Computed values

hybrid DFT (HSE06) predicts that complex of one oxygen vacancy and 2 hydrogen atoms near the a-HfO2/a-In2O3 interface (2.0 Å into the amorphous HfO2 from interface 1) (remark: one site in one model; one charge is only metastable; the passivant doesn't stay bonded at the defect; this method missed its lab check) has an ε(+4/+2) − E_VBM, a-In2O3 of 2.99 eV.